According to PET-OMAD-S (machine-learned potential), K3BiNb2O9 (P4mm) (+1.2% biaxial strain in the (001) plane) has a strain-induced change in total energy of 4.286 meV per atom and a mean in-plane normal stress in the tension-positive convention of 4.144 GPa.

According to DFT-PBE, a nanosheet of C (strained -1.2% along both in-plane axes) has a strain-induced change in total energy of 10.11 meV per atom and an avg. in-plane σ$_{2D}$ (tension > 0) of -5.266 N/m.